## Ti4NiSi [P4/mcc]
r²SCAN results
shear modulus: 54 GPa
Young's modulus: 143 GPa

## delafossite CuRhO2 [R-3m]
r2SCAN+rVV10 results
shear modulus: 47.2 GPa
Young's modulus: 131 GPa

## HfI2Br [C2/m]
r²SCAN results
shear modulus: 7 GPa
Young's modulus: 18 GPa

## TaOsB [Pmma]
r²SCAN results
shear modulus: 146 GPa
Young's modulus: 383 GPa

## SeIBr [Pna2_1, #33]
r2SCAN+D4 results
shear modulus: 4 GPa
Young's modulus: 12 GPa

## Y2GeAs3 [P-3m1, #164]
r²SCAN results
shear modulus: 38 GPa
Young's modulus: 97 GPa

## NiV2Cl6 [C2/m, #12]
r2SCAN+U results
shear modulus: 11 GPa
Young's modulus: 27 GPa

## Ho3Hf5Os8 [Pm-3m]
r²SCAN results
shear modulus: 102.4 GPa
Young's modulus: 263 GPa

## Ni8Sn [I4/mmm]
GGA-PBEsol results
shear modulus: 83 GPa
Young's modulus: 221 GPa

## double perovskite La2MnTiO6
r2SCAN+U results
shear modulus: 72 GPa
Young's modulus: 188 GPa

## La5Al12 [I-4m2]
r²SCAN results
shear modulus: 45 GPa
Young's modulus: 110 GPa

## Mg2Nb2VO8 [C2/c]
r2SCAN+U results
shear modulus: 67 GPa
Young's modulus: 176 GPa

## Cu3FeRh4O9 [C2/m, #12]
r2SCAN+U results
shear modulus: 46 GPa
Young's modulus: 126 GPa

## BeB2C2 [Pnnm, #58]
r²SCAN results
shear modulus: 244.6 GPa
Young's modulus: 568 GPa

## Re4IrC [Pmm2, #25]
r²SCAN results
shear modulus: 237 GPa
Young's modulus: 595 GPa

## NaIF6 [Fm-3m]
r²SCAN results
shear modulus: 9.8 GPa
Young's modulus: 25.9 GPa

## MgTe [R3m, #160]
r2SCAN+rVV10 results
shear modulus: 14 GPa
Young's modulus: 37 GPa

## Cu3SnO5 [Pna2_1, #33]
r2SCAN+U results
shear modulus: 53 GPa
Young's modulus: 142 GPa

## Cr3GeC [Cmcm, #63]
r²SCAN results
shear modulus: 94 GPa
Young's modulus: 231 GPa

## Ti2V11Al3 [Pm-3m]
r²SCAN results
shear modulus: 82 GPa
Young's modulus: 205 GPa

## TiS [P-6m2, #187]
r²SCAN results
shear modulus: 107 GPa
Young's modulus: 259 GPa

## SrIrGa [P4/nmm, #129]
r²SCAN results
shear modulus: 34 GPa
Young's modulus: 82 GPa

## Li2Ba4Hf5Ta6O23 [P-3m1, #164]
r²SCAN results
shear modulus: 105 GPa
Young's modulus: 265 GPa

## LiCoGe [P4/nmm, #129]
r²SCAN results
shear modulus: 33 GPa
Young's modulus: 83 GPa

## FePd2Be3 [P4/mmm, #123]
r²SCAN results
shear modulus: 75 GPa
Young's modulus: 196 GPa

## Ti5Co2Pd13 [P4/mmm, #123]
r²SCAN results
shear modulus: 95 GPa
Young's modulus: 244 GPa

## W2Mo2Fe3 [P6/mmm]
r²SCAN results
shear modulus: 84 GPa
Young's modulus: 226 GPa

## Mn3Ga3C [Pbcm, #57]
GGA-PBEsol results
shear modulus: 85 GPa
Young's modulus: 215 GPa

## Hf5CuAs3 [P6_3/mcm, #193]
r²SCAN results
shear modulus: 78 GPa
Young's modulus: 199 GPa

## NiFeHTeO6 [P2_1, #4]
r2SCAN+U results
shear modulus: 80 GPa
Young's modulus: 205 GPa

## Mo6CrRe2C9 [P-62m]
r²SCAN results
shear modulus: 279.3 GPa
Young's modulus: 673 GPa

## MnIr4Ge [P-3m1]
r²SCAN results
shear modulus: 149 GPa
Young's modulus: 377 GPa